DFT results

Compound	Case	Theory	Remark	⁷¹Ga quadrupole coupling constant (C_Q) [MHz]
amorphous InGaZnO₄	Ga atom (bonded to 4 O at 1.83 to 1.90 Å), pristine, quenched model 7	LAK on r2SCAN geometries	such values missed their lab check; a learned potential made the glass	-14.4